| formula | system | theory | remark | vibrational frequency in the harmonic approximation [cm-1] | harmonic wavenumber with deuterium substituted for hydrogen [cm-1] |
|---|---|---|---|---|---|
| low-cristobalite SiO2(101) (single-silanol coverage: 4.9 nm⁻²) | band of the bend of OH bonded to Hf (mixed with the torsion of OH bonded to Si; one mode per cell) at the reacting site after the step O-HfCl2(OH)* + H2O → O-HfCl(OH)2* + HCl (earlier: HfCl4 binds at O-H and loses Cl as HCl, then H2O replaces the grafted group's Cl with OH, releasing HCl), 1.6 nm² cell | r²SCAN+rVV10 | such values missed their lab check in r2SCAN+rVV10; the product may have lower forms; less sure, as it couples to atoms that were held | 648 | 487 |